Task: estimate the HSE12s result for AlGa₄Sb₃Se₃ in Pmm2, no. 25 (remark: doubtful: it includes the strain energy of another functional's geometry).
Answer: energy of mixing from Al5Sb3Se3 and Ga5Sb3Se3 in the Pmm2 structure 24.02 meV/atom